{"compound": "Ga-Zn-O in the amorphous phase (Ga:Zn at. ratio 5:1)", "system": "Ga atom (bonded to 4 O at 1.84 to 1.93 Å), melt-quench model no. 1, without defects", "method": "DFT-r2SCAN", "remark": "such values missed their lab check; a learned potential made the glass", "NQCC C_Q for Ga-71 [MHz]": 13.4, "asymmetry η_Q of the quadrupole coupling tensor": 0.82}
{"compound": "amorphous In-Ga-Zn oxide (In:Ga:Zn = 2:2:1)", "system": "O atom (bonded to 2 In and 1 Zn at 1.89 to 2.05 Å), defect-free, quenched sample 2", "method": "LAK on r2SCAN geometries", "remark": "such values missed their lab check; a learned potential made the glass", "¹⁷O C_Q [MHz]": 4.43}
{"compound": "a shorted capacitor of tetragonal (P4mm) BaTiO3 (001) between Ir(001) electrodes", "system": "17 cation planes thick, ending in TiO2, fcc Ir strained to fit the film, abrupt single-domain model", "method": "r2SCAN+rVV10", "remark": "not checked against measurements", "lower principal epitaxial strain of the electrode on the film (tensile positive) [%]": 3.1, "higher principal epitaxial strain of the electrode on the film (tensile positive) [%]": 3.1}
{"compound": "bare TiN(100)", "system": "reaction Ru(tmm)(CO)3 → Ru(tmm)(CO)2* + CO* (Ru(tmm)(CO)3 = tricarbonyl(trimethylenemethane)ruthenium) at a full inhibitor layer of butyltrihydroxysilane (bound by Si(nBu)(OH)3 → SiC4H11O3* + ½ H2; 5.6 per nm²), less one molecule per cell,, 1.78 nm² cell, gas at 10 Pa", "method": "transition-state theory on rev-vdW-DF2//r2SCAN+rVV10", "remark": "not checked against measurements; from a constrained structure, not a true saddle; the final products' energy is unknown; with estimated vibrations", "log10 of net reaction events per site per second at 150 °C, disregarding competing reactions": -83.5, "log10 of net reaction events per site per second at 250 °C, disregarding competing reactions": -68.0, "log10 of net reaction events per site per second at 350 °C, disregarding competing reactions": -57.4}
{"compound": "Mo3Al", "space_group": "Pm-3n", "system": "Al vacancy (V(Al))", "method": "PBEsol + dilute-defect thermodynamics", "remark": "the same calculation in r2SCAN missed its lab check on diffusion in compounds", "Arrhenius formation energy at 300 °C at exact stoichiometry [eV]": 3.14, "E_f^eff (300 °C, 0.2 at.% excess Al) [eV]": 4.15, "E_f^eff (300 °C, 0.2 at.% excess Mo) [eV]": 2.13}
{"compound": "H/Si(100)-(2×1) (1 ML, one H per dimer atom)", "system": "C atom (in C6H18N3Ti; bonded to 3 H and N; one of 6 alike) of the adsorbed product of the step Si-H* + Ti(NMe2)4 → Si-Ti(NMe2)3* + HNMe2, surface coverage 0.85 nm⁻²", "method": "r2SCAN ΔSCF on r2SCAN+rVV10 geometries", "remark": "not checked against measurements; the product may have lower forms", "C 1s BE shift (ref. C bonded to 3 H and N in TDMAT gas) [eV]": 0.06, "initial-state part of the C 1s shift (relative to C bonded to 3 H and N in gaseous Ti(NMe2)4) [eV]": 1.08, "final-state (screening) part of the C 1s shift (relative to C bonded to 3 H and N in gaseous Ti(NMe2)4) [eV]": -1.02}
{"compound": "bare W(110)", "system": "reaction PhSH → S* + C6H5* + H* (in which further bonds part too; PhSH = benzenethiol), 1.13 nm² cell", "method": "rev-vdW-DF2//r2SCAN+rVV10", "remark": "r2SCAN+rVV10 missed its lab check on barriers; a lower path may exist", "activation energy from the adsorbed state [eV]": 0.37, "E_TS − E(separated reactants) [eV]": -2.97}
{"compound": "Al2SiO5 on (0001) GaN", "system": "N atom (bonded to 1 H at 1.02 Å and 3 Ga at 1.94 to 1.96 Å; 1.0 Å into the GaN from the interface at the N face (000-1) of GaN) in a stack", "method": "DFT-HSE06", "remark": "one small model of the interface", "N IAO charge (ground state) [e]": -0.82}
{"compound": "pristine InP(110)", "system": "reaction Ga(CH3)3(g) → Ga(CH3)2* + CH3* (dissociative adsorption; Ga(CH3)2 goes to the P atom and CH3 to the In atom) at two bonded surface atoms (bare In and bare P), cell area 1.47 nm²", "method": "r2SCAN+rVV10", "d_Ga–P (newly formed bond, final state) [Å]": 2.31, "d_C–In (newly formed bond, final state) [Å]": 2.17}
{"compound": "tetragonal (P42/nmc) HfO2 with Al on 6.25% of the cation sites and Ta on 6.25% of the cation sites", "system": "stress-free, one quasi-random Hf28Al2Ta2O64 cell", "method": "DFT-r2SCAN", "remark": "the same calculation in r2SCAN+rVV10 missed its lab check; the tetragonal cell is distorted, and is tetragonal only on average", "mean strain-clamped static permittivity, electronic plus ionic": 22.9, "smallest principal component of the clamped static dielectric tensor": 16.2, "middle eigenvalue of the static dielectric tensor at fixed strain": 25.0, "highest principal static relative permittivity at constant strain": 27.6}
{"compound": "the reaction AlCl3F* → AlCl3* + F* on Al-terminated RuAl(100)", "method": "harmonic transition-state theory on r2SCAN+rVV10//rev-vdW-DF2", "remark": "the same calculation in rev-vdW-DF2 missed its lab check on barriers", "200 °C forward rate constant, log10(k/s⁻¹)": 4.7, "300 °C forward rate constant, log10(k/s⁻¹)": 6.2, "400 °C forward rate constant, log10(k/s⁻¹)": 7.3, "log10 of the site-normalized backward rate constant in s⁻¹ at unit coverages, 300 °C": 9.7}
{"compound": "gas-phase reaction Fe(CO)4(PF3) → Fe(CO)4 + PF3", "method": "PBE0-D3(BJ)", "remark": "this method missed its lab check; a ground state's spin is unsure", "reaction enthalpy for bond cleavage at 298 K [kJ/mol]": 151.8, "molar reaction entropy Δ_rS_m at 298 K and 1 bar [J/(mol K)]": 190}
{"compound": "an isolated pair of neutral Zr and Cs atoms", "system": "lowest electronic state found, relative to the separate atoms", "method": "scalar-relativistic ωB97M-V", "remark": "not checked against measurements", "E_int at R = 0.35 Å [eV]": 8449.1, "E_int at R = 0.4 Å [eV]": 5801.8, "E_int at R = 0.45 Å [eV]": 4170.0, "E_int at R = 0.5 Å [eV]": 3103.2, "E_int at R = 0.6 Å [eV]": 1792.2, "E_int at R = 0.7 Å [eV]": 1049.2}
{"compound": "molybdenum monocarbide", "space_group": "P-6m2", "system": "Al on the Mo site (Al(Mo)), rich conditions defined by equilibrium with the elemental solids or by vacancy formation energies falling to zero, other intermetallic or compound phases disregarded", "method": "optB86b-vdW on r2SCAN geometries", "remark": "not checked against measurements", "dissolution energy of Al from bulk Al (Mo-rich) [eV]": 2.81, "dissolution energy of Al from bulk Al (C-rich) [eV]": 2.36}
{"compound": "beta-molybdenum monoboride", "method": "DFT-r2SCAN", "remark": "not checked against measurements", "spin-summed Fermi surface area [Å⁻²]": 42.0, "Fermi velocity averaged over the Fermi surface [×10⁵ m/s]": 7.01, "g(E_F), electronic density of states per atom at the Fermi level [states/(eV atom)]": 0.426}
{"compound": "reaction BI* + H* → HI* + B* on Mo(321)", "method": "harmonic transition-state theory on r2SCAN+rVV10//rev-vdW-DF2", "remark": "the same calculation in rev-vdW-DF2 missed its lab check on barriers; only an estimate, as no saddle converged", "log10 of the forward rate coefficient in s⁻¹ per surface site at 200 °C, for unit coverages of the reactants": 2.1, "log10 of the forward rate coefficient in s⁻¹ per surface site at 300 °C, for unit coverages of the reactants": 4.1, "log10 of the forward rate coefficient in s⁻¹ per surface site at 400 °C, for unit coverages of the reactants": 5.6}